HSE06 ΔSCF run on SiO2 on the polar faces of 4H-SiC, Si atom (bonded to 3 O at 1.64 to 1.67 Å and 1 Si at 2.63 Å; 1.3 Å from the defect's centre; 3.6 Å into the amorphous SiO2 from the interface at the C face (000-1) of 4H-SiC) at an O vacancy (charge 0; 2.5 Å into the amorphous SiO2 from the interface at the C face (000-1) of 4H-SiC) in a stack (remark: atoms' shifts narrowly missed their lab check; one small model of the interface; the frozen core made Si's shifts 12% too large in test molecules) finished: core-level Si 2p binding-energy shift (relative to the same atom without the defect) = -0.85 eV
HSE run on hexagonal GaN, V_N-Cd_Ga pair, charge +1, spin 1/2, about Cs symmetry, nucleus: Ga with 4 N at 1.89 to 1.96 Å, 3.18 Å from the atom with the most spin (remark: this charge is never the stable one; rough, as it's sensitive to the k-mesh; the isotropic part lacks core polarization) finished: principal ⁶⁹Ga hyperfine value (smallest in size) = 19.1 MHz, principal ⁶⁹Ga hyperfine value (middle in size) = 19.1 MHz, principal ⁶⁹Ga hyperfine value (largest in size) = 21.5 MHz
r²SCAN+rVV10 run on MgO(100) (bare), gain peak (mostly the C-H stretch of CH3 bonded to N; the 3rd highest in wavenumber of 3 such) in the infrared difference spectrum (after less before, reacting groups only, field normal to the surface, 20 cm-1 line width) of the step SiMe3(NMe2) → SiMe3* + NMe2*, 1.4 nm² cell (remark: such values missed their lab check in r2SCAN+rVV10; the product may have lower forms) finished: harmonic wavenumber = 2692 cm-1
ωB97M-V//r²SCAN+rVV10 run on clean monoclinic ZrO₂(001) substrate after MoO₂Cl₂ adsorption, coverage 0.93 per nm², reacted: split into MoO2Cl (on O and Zr) and Cl (on Zr), 1 Mo-Cl bond opened (remark: not checked against measurements; the surface is metastable, as it has a lower form; other products may be lower) finished: reactive adsorption energy from the gas (negative if exothermic) = -3.88 eV
r²SCAN+rVV10 run on bare alpha-quartz SiO₂ (0001) with bridging-oxygen (siloxane) termination, reaction GaMe3 → GaMe2* + Me* (dissociative adsorption), 1.44 nm² cell (remark: charges from the smooth valence density) finished: total Bader charge of the atoms that came from the gas (at the transition state) = 0.12 e
r²SCAN+rVV10 on rev-vdW-DF2 geometries run on bare CoSi2(111), ending in a Si-Co-Si trilayer, ordered monolayer of the phosphonic acid C4H11O3P (R-PO(OH)2 → RPO3H* + ½ H2, R = butyl) (remark: this kind of calculation missed its lab check; at one density or more, a packing that reacted further is lower, so the layer may not last; at one density or more, a proton has passed between the heads, so the equation gives their average form; at one density or more, includes a rearrangement of the surface) finished: packing density with the lowest energy per molecule (out of 3.28 and 4.1) = 3.28 molecules/nm²
optB88-vdW on rev-vdW-DF2 geometries run on m-HfO₂(001) (hydroxylated, 7.6 bridging OH per nm²), ordered monolayer of the aminosilane C22H49NSi (O-H* + R-SiMe2(NMe2) → O-SiMe2R* + HNMe2, R = octadecyl), 2.53 molecules per nm², 2 per cell (remark: this kind of calculation missed its lab check; such changes were mostly too negative) finished: change in work function on coating (the step in the vacuum level, with no band bending) = -0.33 eV
HSE06 on r²SCAN geometries run on amorphous multicomponent oxide with In, Ga and Zn cations in a mole ratio of 1:1:4, defect-free (remark: such values missed their lab check; a learned potential made the glass) finished: mean size of the quadrupole coupling C_Q of ⁶⁷Zn (highest of 6 quenched samples) = 22.9 MHz, scatter (1σ) of the mean size of the quadrupole coupling C_Q of ⁶⁷Zn (over 6 quenched samples) = 1.6 MHz, mean size of the quadrupole coupling C_Q of ⁷¹Ga (mean over 6 quenched samples) = 15.1 MHz, mean size of the quadrupole coupling C_Q of ⁷¹Ga (lowest of 6 quenched samples) = 12.5 MHz, mean size of the quadrupole coupling C_Q of ⁷¹Ga (highest of 6 quenched samples) = 16.3 MHz, scatter (1σ) of the mean size of the quadrupole coupling C_Q of ⁷¹Ga (over 6 quenched samples) = 1.4 MHz
r²SCAN (VASP) run on Al3Sc (Pm-3m), Si on Sc's site at the coherent twin boundary on (111), a mirror twin finished: relaxation volume (far from the fault) = -1.2 Å³
GGA-PBEsol run on Hf₀.₅Zr₀.₅O₂ in the polar orthorhombic Pca2_1 structure with Se substituted on 1.56% of the anion sites, stress-free, one quasi-random Hf16Zr16O63Se cell, uniform polarization reversal with oxygen crossing the cation planes, through Pbcm (remark: not checked against measurements) finished: switching barrier = 131.0 meV per formula unit, energy of the reversed state relative to the start, with the dopants left in place = 1.2 meV per formula unit, spontaneous polarization (half the charge switched along c) = 65.5 μC/cm²
ωB97M-V/C-PCM//B3LYP-D4 run on hydrolysis of Si(OSiH₃)₃–OH (a cluster mimicking SiO₂) at the Si–O bond promoted by HF(aq), 3 further explicit waters, etchant at 1 mol/L, associative path (remark: this method missed its lab check; the change with temperature is unreliable) finished: log10 of the Eyring rate per bond in s⁻¹ (80 °C, 1 mol/L of etchant) = -2.2
DD-r²SCAN run on zincblende SiC, Ag_Si, net spin 3 μB at charge 0 and 2 μB at charge -1 (remark: the spin is unsure; such values missed their lab check) finished: relaxation energy (charge 0, from the geometry of charge -1) = 0.26 eV, Huang Rhys factor (charge 0, from the geometry of charge -1) = 3.9, effective phonon energy (charge 0, along the 0/-1 configuration coordinate) = 55 meV, relaxation energy (charge -1, from the geometry of charge 0) = 0.26 eV, Huang Rhys factor (charge -1, from the geometry of charge 0) = 3.9, effective phonon energy (charge -1, along the 0/-1 configuration coordinate) = 57 meV
r²SCAN+rVV10//rev-vdW-DF2 run on elementary step SiH₃N(CH₃)₂* → N(CH₃)₂* + SiH₃* on the Si-terminated C54-TiSi₂(111) slab bearing 1.7 C₆H₆ species per nm², 1.82 nm² cell (remark: the same calculation in rev-vdW-DF2 missed its lab check on clean surfaces' barriers; the barrier may be too high, as the path starts above the reactants' lowest state; the clean surface's cell may differ in width; the clean surface's value is doubtful) finished: energy of the transition state less that on the clean surface, both relative to the gas = 0.04 eV
PBE0-D3(BJ) on r²SCAN+rVV10 geometries run on GeSe₂ glass, reaction Se-Se + H2 → Se-H + H-Se of one molecule with one Se-Se bond, at one 2.34 Å bond picked as typical, with the attacked Se bonded to 1 Se and 1 Ge, and the leaving Se to 1 Se and 1 Ge at an angle of 102° to the bond (remark: the same calculation in r2SCAN+rVV10 missed its lab check on reaction energies; a learned potential made the glass) finished: reaction energy (from the free gas and the empty glass, negative if favourable) = 0.05 eV
LC-ωPBE-D3(BJ)/SMD//B3LYP-D4 run on breaking of the In-N bond in a cluster model of InN, In(NH₂)₂(NH₃)-NHIn(NH₂)₂(NH₃), on reaction with HCl in the aqueous phase, 3 further explicit waters, etchant at 1 mol/L, its parts already together, a path on which the metal first binds the new group (remark: this method missed its lab check; includes the metal's uptake of water; the metal may hold too few waters; forms with a further bridge, which can be much lower, were left out) finished: Gibbs energy of the reactant complex relative to the separated reactants (25 °C) = -299.4 kJ/mol, Gibbs energy of the first transition state relative to the separated reactants (In-Cl forms, 25 °C) = -278.0 kJ/mol, Gibbs energy of the intermediate relative to the separated reactants (with the bond whole and a new group other than water on the metal, 25 °C) = -284.4 kJ/mol, Gibbs energy of the second transition state relative to the separated reactants (In-N breaks, 25 °C) = -228.6 kJ/mol, Gibbs energy of the product complex relative to the separated reactants (25 °C) = -260.0 kJ/mol
r²SCAN run on RuAl bicrystal (CsCl structure type) with Al atoms replaced by W at its Σ9 (221)[11̄0] symmetric tilt boundary, 3.75 solute atoms per nm² (remark: the solute's site lies off the boundary plane) finished: shortest W-Ru distance = 2.51 Å, shortest W-Al distance = 2.83 Å, Bader charge of the W solute = 0.78 e, expansion normal to the boundary, relative to the clean one = 0.13 Å
HSE06 on r²SCAN geometries run on anatase TiO₂ (I41/amd) doped with Cl on 3.12% of the O sites (1.8×10²¹ cm⁻³), periodic array of neutral dopants, at the undoped r2SCAN lattice, site symmetry m, no spin-orbit coupling (remark: this method missed its lab check) finished: optical effective mass along c (undoped host with as many electrons in rigid bands) = 10.8 m_e, optical effective mass perpendicular to c (undoped host with as many electrons in rigid bands) = 0.698 m_e
HISS run on interstitial H in amorphous In-Sn-Zn oxide (In:Sn:Zn = 1:1:1), 150-atom sample no. 6, Fermi level at the conduction band minimum, against ½H2 (remark: a learned potential made the glass; not checked against measurements) finished: formation energy at the most stable site (charge +1) = -1.22 eV, formation energy at the most stable site (charge -1, counting only the hydride at -1) = 0.92 eV, formation energy at the most stable site (charge -1, as a hydroxyl beside two trapped electrons) = 0.25 eV
r²SCAN + harmonic transition-state theory on rescaled RPBE geometries and vibrations run on Co (Fm3̄m), He diffusing interstitially, ferromagnetic (remark: not checked against measurements; this functional tends to overestimate metals' moments; most of the impurity would be trapped at vacancies, so a measured diffusivity would be lower) finished: log10 of the diffusivity in m²/s (100 °C) = -6.6, log10 of the diffusivity in m²/s (400 °C) = -6.5, log10 of the diffusivity in m²/s (800 °C) = -6.4, activation energy of diffusion (Arrhenius slope at 400 °C) = 0.02 eV, log10 of the diffusion prefactor D0 in m²/s (400 °C) = -6.3
r²SCAN run on amorphous Ga-Zn oxide (Ga:Zn = 1:1), O atom (bonded to 1 Ga and 2 Zn; 2.80 Å from the defect) at interstitial H (charge -1; as H on metal; nearest metals Ga at 1.6 Å, Zn at 2.2 Å, Ga at 2.5 Å, Zn at 2.9 Å and Zn at 3.0 Å) (remark: not checked against measurements; a learned potential made the glass; usually not the lowest form at this charge; without the cell's charged background, about 0.2 eV higher per unit of positive charge; with the core hole its sign may differ) finished: initial-state O 1s binding-energy shift (relative to its element's mean in the defect-free film) = 0.02 eV, initial-state O 1s binding-energy shift (relative to the same atom without the defect) = 0.03 eV
BEEF-vdW on rev-vdW-DF2 geometries run on bare Ir(111), ordered monolayer of the phosphonic acid C6H7O3P (R-PO(OH)2 → RPO3* + H2, R = phenyl), 3.93 molecules per nm², 2 per cell (remark: this kind of calculation missed its lab check; such changes were mostly too negative) finished: change in work function on coating = -1.68 eV
rev-vdW-DF2 run on the reaction Cu(hfac)(cod)* → Cu(CF3C(O)CC(CF3)O)(cod)* + H* on Al/Cu-terminated η2-CuAl(001) (axes b < c < a), cod: 1,5-cyclooctadiene, hfac: hexafluoroacetylacetonate (remark: it probably has a faster way to split) finished: C-H distance in the transition state (breaking bond) = 1.80 Å, magnitude of the transition state's imaginary frequency (rigid slab) = 1159 cm-1, net Bader charge on the adsorbate in the transition state = -2.43 e, zero-point correction to the forward barrier = -0.26 eV
DD-PBE0 run on F on O's site in amorphous In-Ga-Zn oxide (In:Ga:Zn = 2:1:2), at an O site originally bonded to Ga at 1.90 Å, In at 2.04 Å, In at 2.11 Å (remark: a learned potential made the glass; not checked against measurements; one site in one model; one of its charges may have a lower form) finished: transition level below conduction band (+1/-1) = -0.57 eV
LAK on r²SCAN geometries run on amorphous multicomponent oxide with In, Ga and Zn cations in a mole ratio of 2:3:1, Zn atom (bonded to 4 O; 3.56 Å from the defect) at interstitial H (charge +1; as a hydroxyl; nearest metals Ga at 2.4 Å, In at 2.5 Å, Ga at 2.5 Å, Ga at 2.8 Å and Ga at 3.0 Å) (remark: such values missed their lab check; a learned potential made the glass; includes a lasting rearrangement of the glass) finished: quadrupole coupling C_Q of ⁶⁷Zn = 11.4 MHz
rev-vdW-DF2 run on reaction Sc(Me-amd)Cp2* + H* → Sc(Me-amd)(Cp)* + CpH* on Sc/Si-terminated ScSi(010) (axes c < a < b), Me-amd: N,N'-dimethylacetamidinate (remark: this method missed its lab check; an adsorbate's ring lies on the surface, and has nearly left its metal; the path may rise further; only an estimate, as no saddle converged) finished: activation barrier from the separately adsorbed reactants = 2.17 eV
HSE run on diamond-cubic Ge (Fd3̄m), Ni_Ge, in its lowest form at each charge (remark: the spin is unsure) finished: lowest principal value of the elastic dipole (positive if it expands the crystal) (charge 0) = -8.1 eV, middle principal value of the elastic dipole (positive if it expands the crystal) (charge 0) = -0.9 eV, highest principal value of the elastic dipole (positive if it expands the crystal) (charge 0) = -0.1 eV
r²SCAN+rVV10 with PBEsol's Born charges and ε∞ run on NaTaO₃ with the perovskite structure, (110) film at +2% biaxial strain, space group Pna21, pseudocubic axes a ≤ b, single domain at 0 K and fixed strain (remark: this method missed its lab check; functionals disagree on how polar it is; the cell is polar, so this may be a frozen ferroelectric's response; the soft mode is very sensitive to the pseudopotentials) finished: permittivity between fields of ±1 MV/cm (normal to the film) = 89.1, polarization induced by 1 MV/cm (normal to the film) = 7.80 μC/cm², energy density stored at 1 MV/cm (normal to the film) = 3.79 J/cm³
PBEsol on HSE06 geometries run on diamond cubic Si (Fd-3m), Al on Si's site next to Au on Si's site, charge 0, spin 1, about C3v symmetry, nucleus: Si with 3 Si at 2.34 to 2.36 Å and 1 Au at 2.42 Å, 2.42 Å from the atom with the most spin, mean of 3 alike (remark: the ground state is unsure) finished: net spin on the atom (in its Voronoi cell) = 0.188 electrons
LDA + Kubo-Greenwood on PBEsol geometries run on W (Im3̄m), randomly distributed Zr_W substitutional defects, 12.0 per 100 lattice sites, atoms at rest, averaged over directions (remark: spin-orbit coupling, which is left out, would probably raise it) finished: residual resistivity = 14.9 μΩ cm, residual resistivity per defect concentration = 1.2 μΩ cm per % of sites
PBEsol ΔSCF on r²SCAN+rVV10 geometries run on pristine gold (111) substrate, Cl atom (in ClMoO2; bonded to Mo) of the adsorbed product of the step MoO2Cl2 → MoO2Cl* + Cl*, coverage 0.86 per nm² (remark: its lab check passed, but had no case like this; the real surface's full reconstruction is left out; the product may have lower forms) finished: core-level Cl 2p3/2 binding energy (from the Fermi level, calibrated to one measured line) = 198.30 eV
r²SCAN on r²SCAN+rVV10 geometries run on Br-doped 2H-WSe₂ (P63/mmc, 6.25% of Se sites substituted, 2.0×10²¹ cm⁻³), bulk layered crystal, periodic array of neutral dopants, at the undoped r2SCAN+rVV10 lattice, no spin-orbit coupling (remark: not checked against measurements) finished: shift on doping of the lowest level into which the conduction band edge splits = -0.368 eV, spectral weight of the lowest level into which the conduction band edge splits = 28 %, shift on doping of the second-lowest level into which the conduction band edge splits = -0.147 eV, spectral weight of the second-lowest level into which the conduction band edge splits = 42 %, shift on doping of the third-lowest level into which the conduction band edge splits = -0.081 eV, spectral weight of the third-lowest level into which the conduction band edge splits = 15 %
HSE run on ordered Mg₀.₅Zn₀.₅O (Pmc2₁), Au_Mg, an ordered alloy (remark: not converged with the cell's size; spin-orbit coupling matters here, and is left out; less sure for a partly filled d or f shell; the host's gap may be too narrow) finished: transition level above valence band (+2/+1) = 0.87 eV, transition level below conduction band (+2/+1) = 3.00 eV